Calculated properties

Compound  Case  Method  Remark  Result
complexation of aqueous [Ti(C₂O₄)(OH)₂(H₂O)₂] by C₂H₂O₄ to form [Ti(C₂O₄)₂(H₂O)₃] with loss of H₂O  ligand, in any protonation state: oxalate  ωB97M-V/SMD//B3LYP-D4 with 12 explicit outer waters plus a DLPNO-CCSD(T) correction found without them  not checked against measurements, and ωB97M-V/SMD's mean absolute error on binding constants is 2.5 log units  logarithm of the equilibrium constant (log_10 K) at 25 °C 4.9
the aqueous equilibrium [TiO(H2O)5]²⁺ + C2H6O2 ⇌ [TiO(C2H6O2)(H2O)3]²⁺ + 2 H2O  ligand, in any protonation state: ethylene glycol  r²SCAN-D4/SMD//B3LYP-D4 with 12 explicit outer waters  not checked against measurements, and ωB97M-V/SMD's mean absolute error on binding constants is 2.5 log units  logarithm of the equilibrium constant (log_10 K) at 25 °C 2.2
aqueous conversion of [WO(OH)₃(H₂O)₂] and C₆H₆O₂ into [WO(C₆H₄O₂)(OH)(H₂O)₂] with elimination of 2 H₂O  ligand, in any protonation state: catecholate  PBE0-D3(BJ)/SMD//B3LYP-D4 with no outer waters  not checked against measurements, and ωB97M-V/SMD's mean absolute error on binding constants is 9.3 log units  logarithm of the equilibrium constant (log_10 K) at 25 °C 6.0
complexation of aqueous [MoO(OH)₃(H₂O)] by C₄H₆O₆ to form [MoO(C₄H₄O₆)(OH)(H₂O)₂] with loss of H₂O  ligand, in any protonation state: L-tartrate  PBE0-D3(BJ)/SMD//B3LYP-D4 with no outer waters  not checked against measurements, and ωB97M-V/SMD's mean absolute error on binding constants is 9.3 log units  logarithm of the equilibrium constant (log_10 K) at 25 °C 3.7
complexation of aqueous [Hf(OH)₄(H₂O)₂] by C₆H₆O₃ to form [Hf(C₆H₅O₃)(OH)₃(H₂O)₂] with loss of H₂O  ligand, in any protonation state: maltolate  ωB97M-V/SMD//B3LYP-D4 with 12 explicit outer waters  not checked against measurements, and ωB97M-V/SMD's mean absolute error on binding constants is 2.5 log units  logarithm of the equilibrium constant (log_10 K) at 25 °C 8.8; standard-state reaction Gibbs free energy (25 °C) -50.2 kJ/mol
the aqueous equilibrium [TaO(OH)3(H2O)2] + C6H6O3 ⇌ [Ta(C6H5O3)(OH)4] + 2 H2O  ligand, in any protonation state: maltolate  ωB97M-V/SMD//B3LYP-D4 with 12 explicit outer waters plus a DLPNO-CCSD(T) correction found without them  not checked against measurements, and ωB97M-V/SMD's mean absolute error on binding constants is 2.5 log units  logarithm of the equilibrium constant (log_10 K) at 25 °C 2.6
the aqueous equilibrium [As(C2O4)(OH)4]⁻ + C2H2O4 ⇌ [As(C2O4)2(OH)2]⁻ + 2 H2O  ligand, in any protonation state: oxalate  ωB97M-V/SMD//B3LYP-D4 with 12 explicit outer waters plus a DLPNO-CCSD(T) correction found without them  not checked against measurements, and ωB97M-V/SMD's mean absolute error on binding constants is 2.5 log units  logarithm of the equilibrium constant (log_10 K) at 25 °C 0.5
formation of [Pt(SO₄)(OH)₂(H₂O)₃] from [Pt(OH)₄(H₂O)₂], HSO₄⁻ and H⁺ in aqueous solution with release of H₂O  ligand, in any protonation state: sulfate  r²SCAN-D4/SMD//B3LYP-D4 with 12 explicit outer waters  not checked against measurements, and ωB97M-V/SMD's mean absolute error on binding constants is 2.5 log units  logarithm of the equilibrium constant (log_10 K) at 25 °C 2.7